{"formula": "GaIn2Sb3S9", "case": "two-dimensional crystal", "xc": "PW91", "remark": "doubtful", "electron affinity [eV]": 4.9}
{"formula": "hexagonal ZnGeN2", "sg": "P-6m2", "case": "at a pressure of 1.5 GPa", "xc": "PBE+D3(BJ)", "remark": "doubtful", "lattice constant c [Å]": 5.261}
{"formula": "trigonal Ti3Sr2BaO9", "sg": "P-3m1", "case": "+2% equibiaxial strain in (0001)", "xc": "rigid-ion Morse (force field)", "energy relative to the unstrained cell [meV/atom]": 11.06, "mean in-plane stress, positive in tension [GPa]": 6.939}
{"formula": "tetragonal LiBGeO4", "sg": "I-4", "case": "+2.4% biaxial strain parallel to (001), zero out-of-plane strain", "xc": "HSE06@PBE", "computed smallest direct gap [eV]": 6.737}
{"formula": "orthorhombic ZnTi3", "sg": "Pmm2", "case": "+1.5% biaxial strain parallel to (001), zero out-of-plane strain", "xc": "LDA (VWN)", "computed band gap [eV]": 0.0}
{"formula": "CoNiB", "sg": "Ima2", "xc": "DFT-r2SCAN", "density of states within about 0.2 eV of the Fermi level [states/eV per atom]": 0.702, "spin polarisation near the Fermi level [%]": -51.72, "largest spin moment on one atom [μB]": 1.285}
{"formula": "tetragonal Ti2SnSr3O9", "sg": "P4/mmm", "xc": "MACE-MPA-0 (machine-learned potential)", "energy of formation [eV per atom]": -3.0}
{"formula": "monoclinic ordered Mg0.75Zn0.25O", "sg": "C2/m", "case": "+0.5% equibiaxial strain in (001)", "xc": "PET-OMat-S (machine-learned potential)", "lowest optical phonon at the zone centre (negative if imaginary) [cm⁻¹]": 139.0}
{"formula": "rhombohedral KAsO2", "sg": "R-3m", "xc": "SevenNet-0 (machine-learned potential)", "lowest optical phonon at the zone centre (negative if imaginary) [cm⁻¹]": -301.4}
{"formula": "trigonal VNbC", "sg": "P3m1", "xc": "DFT-r2SCAN", "volume [Å³ per atom]": 12}
{"formula": "Cd2SeTe", "sg": "P-3m1", "xc": "DFT-PBE", "computed band gap [eV]": 0.0}
{"formula": "trigonal Al3PAs2", "sg": "P3m1", "case": "+2.4% biaxial strain parallel to (0001), zero out-of-plane strain", "xc": "PBE+D3(BJ)", "energy relative to the unstrained cell [meV/atom]": 14.35, "mean in-plane stress, positive in tension [GPa]": 4.173}
{"formula": "orthorhombic V3Ba4O10", "sg": "Fmm2", "xc": "PBE+U", "energy of formation [eV per atom]": -2.9}
{"formula": "cubic OsMoTa2", "sg": "Fm-3m", "xc": "DFT-PBEsol", "volume [Å³ per atom]": 16}
{"formula": "cubic InN", "sg": "F-43m", "case": "+1% axial strain in the [111] direction", "xc": "DFT-PBE", "energy relative to the unstrained cell [meV/atom]": 0.843, "uniaxial stress, positive in tension [GPa]": 1.951}
{"formula": "orthorhombic SbNbCl4I4", "sg": "Pmmm", "xc": "PBE+D3(BJ)", "lattice constant a [Å]": 3.899, "lattice constant b [Å]": 8.347, "lattice constant c [Å]": 9.461, "density [g/cm³]": 4.660, "mean distance to the nearest neighbour [Å]": 2.616}